Computed values

α-cristobalite SiO2(101) surface with 4.9 single silanol groups per nm², band of the torsion of OH bonded to Si (one mode per cell) at the reacting site before the step O-HfBr3* + H2S → O-HfBr2(SH)* + HBr (earlier: HfBr4 binds at O-H and loses Br as HBr), supercell cross-section 1.6 nm² by HSE06-D3(BJ) (remark: such values missed their lab check in r2SCAN+rVV10) -> harmonic vibrational wavenumber ν̃ 488 cm^-1